Computed values

compound, symmetry, system, functional, remark, highest Γ-point phonon frequency [cm^-1]
MoPt, No. 51, +1.2% shear strain between [010] and [001], PET-OMAD-S (machine-learned potential), without LO-TO splitting, 220